First-principles data

According to GFN1-xTB (tight binding), Ge11Si (P3m1, #156) has a bulk modulus of 69 GPa.
According to SevenNet-l3i5 (machine-learned potential), Cs4AgAu3O4 (Fmm2) has a bulk modulus of 23 GPa.
According to PET-OMat-S (machine-learned potential), InGaAlP3 (indium gallium aluminum phosphide) (Cm, #8) has a bulk modulus of 72 GPa.
According to MACE-MPA-0 (machine-learned potential), Sn2SiGeO8 (P1, #1) has a bulk modulus of 18 GPa.